Computed values

## ScAsS (space group Cmce)
DFT-r2SCAN results
calculated band gap: 0.00 eV

## K3SbO4 (space group P-1, #2)
DFT-HSE06 results
calculated band gap: 4.10 eV

## Fe15Co12Cu2Ga3 (space group P-4m2)
DFT-r2SCAN results
remark: the magnetic order is undecided
largest atomic moment: 3.12 μB
magnetisation: 0.00 T
size of the spin polarisation at Fermi level: 0.00 %
lead of parallel spins over the best other order: -1 meV per magnetic atom

## MgHg2O2 (space group R-3m)
DFT-r2SCAN results
density: 9.63 g/cm³
energy above competing phases: 53 meV/atom
cohesive energy: 2.96 eV/atom

## HfTi2ZnGa6Al2 (space group Pmmm, #47)
DFT-r2SCAN results
shear modulus: 54 GPa
Young's modulus: 140 GPa

## Zr2Sb2N (space group P-3m1, #164)
DFT-r2SCAN results
shear modulus: 25 GPa
Young's modulus: 63 GPa

## ordered W0.75Mo0.25O3 (space group P-1, #2), no spin
r2SCAN+U+rVV10 results
density: 6.87 g/cm³

## (010)-oriented CsBa2AgHg2Te2Se2F2 surface (space group Cm, #8)
DFT-r2SCAN results
surface energy: 0.23 J/m²

## HfV2N3 (space group Immm, #71), no spin
DFT-r2SCAN results
density: 9.10 g/cm³
cohesive energy: 6.37 eV/atom
states at Fermi level: 0.58 per eV per atom

## AgTaF6 (silver hexafluorotantalate) (space group P42/mcm, #132)
DFT-r2SCAN results
bulk modulus: 41 GPa

## KNbO3 (potassium niobium oxide) (space group R-3, #148)
DFT-r2SCAN results
density: 3.93 g/cm³
cohesive energy: 5.91 eV/atom
experiment: KNbO3 (Amm2): density 4.59 g/cm³ (298 K)

## TaW3Bi (space group P4/nmm, #129)
r2SCAN+rVV10 results
shear modulus: 52 GPa
Young's modulus: 133 GPa

## GeNb2Te4 (space group C2/m)
r2SCAN+rVV10 results
bulk modulus: 63 GPa

## V6CN (space group P42nm, #102)
DFT-r2SCAN results
formation energy: -0.55 eV per atom

## CuGe2 (space group Cmcm, #63)
DFT-r2SCAN results
net magnetic moment: 0.00 μB per atom

## La3CoC4 (space group C2/m)
r2SCAN+rVV10 results
density: 6.46 g/cm³
energy above competing phases: -18 meV/atom
cohesive energy: 6.39 eV/atom
states at Fermi level: 0.18 per eV per atom

## Fe6GeAs (space group P-6m2)
DFT-r2SCAN results
volume: 12.5 Å³ per atom

## Na2ThIr4Si4 (space group I4/mmm, #139)
DFT-r2SCAN results
formation energy: -0.75 eV per atom

## Sn5Sb6 (space group R-3m)
DFT-PBEsol results
calculated band gap: 0.00 eV

## Ba2MnTiO6 (space group R3m, #160)
DFT-r2SCAN results
bulk modulus: 131 GPa

## BaAc2Al2TiO9 (space group P63/mmc, #194)
DFT-r2SCAN results
formation energy: -3.50 eV per atom

## KTa3Si6N12 (space group P-62m, #189)
r2SCAN+rVV10 results
formation energy: -1.28 eV per atom

## (10-12)-oriented NiCuAl3 surface (space group P-3m1, #164)
the study of adsorption in HSE06 (starting from r2SCAN's structures) results
adsorption energy of H by HSE06: -0.26 eV

## (110)-oriented HfVSi2 surface (space group Pbam, #55)
DFT-r2SCAN results
work function: 4.04 eV

## TaNi5PdTe2 (space group C2/m, #12)
DFT-r2SCAN results
formation energy: -0.26 eV per atom

## Ta4AuC3 (space group P63/mmc, #194)
DFT-r2SCAN results
volume: 12.9 Å³ per atom

## Mn13Ge2I24 (space group P-3), (0001) surface
r2SCAN+U+rVV10 results
ionization potential: 5.48 eV

## MnFe3Si2 (space group P-3m1, #164)
DFT-r2SCAN results
volume: 10.6 Å³ per atom

## ZrPt27Au17B6 (space group P3m1)
DFT (LDA) results
net magnetic moment: 0.00 μB per atom

## SiAsSe (space group Pnna, #52)
HSE06+D3 results
formation energy: -0.28 eV per atom

## YNiGe (space group Pnma, #62)
DFT-r2SCAN results
density: 6.92 g/cm³
energy above competing phases: -35 meV/atom
cohesive energy: 5.05 eV/atom
states at Fermi level: 0.54 per eV per atom

## CsRbSiTe3 (space group P-1, #2)
DFT-HSE06 results
calculated band gap: 1.92 eV